Simulation summary

The (110) face of tetragonal Au5CuBi4 (I4, #79) (slab thickness = 12.1 Å) was studied in HSE06, where its mean density of states in a window of roughly ±0.2 eV centred on EF equals 0.422 states/eV per atom. In experiments on undoped CdSe (sphalerite, F-43m), the band gap is 1.7 eV (300 K, direct). Within HSE06, Te_Cd in zinc-blende cadmium selenide (x_Te = 6.25%) is found to have a theoretical largest energy gap near the Fermi level of 1.147 eV and a theoretical energy gap between occupied and unoccupied states of 1.147 eV. Within HSE06, the (010) surface of FeAuSb4 (P21/c) (12.8 Å film) (remark: doubtful: it includes the strain energy of another functional's geometry) is found to have a γ_surf of 0.29 J m⁻². Within PBEsol, monoclinic ZnIn2SeS3 (Cm, #8) is found to have an average distance between Se and its 3 nearest neighbours of 2.546 angstrom and an average distance between S and its 3 nearest neighbours of 2.432 angstrom. CdZn2S3 (R3m) was studied in HSE06, where its theoretical minimum direct band gap equals 2.627 eV. Within r2SCAN, HfV2Ag2 (Cmcm) is found to have a D_calc of 9.852 g/cm³, an average nearest-neighbor distance of 2.716 angstrom, a length of lattice vector a of 4.309 angstrom, a lattice parameter b of 17.93 angstrom, a unit-cell edge length c of 4.330 angstrom and an average distance between V and its 8 nearest neighbours of 2.725 angstrom. Within vdW-DF3-opt1, tetragonal Y3CuZn2 (P4/mmm, #123) is found to have a mean atomic volume of 21.1 Å^3/atom. Within PBEsol, Sb_Sn in monoclinic Sn2Si3C2Ge3 (C2, #5) (1 out of 6) is found to have a mean density of states in a window of roughly ±0.4 eV centred on EF of 0.124 states/eV per atom. Within HSE06, a neutral Ga-on-As antisite (site 3 of 3) in Ga7As6Sb (Imm2) (28-atom cell) is found to have a theoretical energy gap between occupied and unoccupied states of 0.000 eV. Within PBEsol+D3, the (10-10) surface of Ca2Cu4SiGe (P-3m1) (10.6 Å film) is found to have a WF of 3.53 eV. The (101) face of tetragonal BeAg2I4 (I-42m, #121) (slab thickness = 5.6 Å) was studied in PBEsol, where its γ_surf equals 0.11 J m⁻². Within r2SCAN+SOC, C_N in tetragonal Sc4Ge2N (I4/mmm, #139) (1 out of 5) (remark: doubtful: it includes the strain energy of another functional's geometry) is found to have a substitutional energy of 2.19 eV.